Simulation summary

Task: estimate the HSE06 on r²SCAN geometries result for a Zn atom (bonded to 4 O; 2.90 Å from the defect) at interstitial H (charge -1; as a hydroxyl; nearest metals In at 2.5 Å, Ga at 2.6 Å, In at 2.8 Å, In at 2.8 Å and Zn at 2.9 Å) in amorphous InGaZnO4 of low density (5.53 g/cm³) (remark: such values missed their lab check; a learned potential made the glass; it may ionize in a larger cell; metals trap two of the electrons, and in HSE06 such forms are almost never as stable as charge +1).
Answer: C_Q(⁶⁷Zn) 28.4 MHz